dissociation of adsorbed MoOF4 into adsorbed MoF4 and O on NH-precovered Mo(110) (10.7 NH per nm²), 1.12 nm² cell | optB88-vdW//rev-vdW-DF2 (remark: the same calculation in rev-vdW-DF2 missed its lab check on clean surfaces' barriers; the barrier may be too high, as the path starts above the reactants' lowest state; the layer rearranges into a higher form than its reference, and a lower one may exist; no saddle, and the path may rise further) | energy of the proposed path's top above the adsorbed reactant 0.97 eV | energy of the proposed path's top relative to the gas-phase reactant -1.65 eV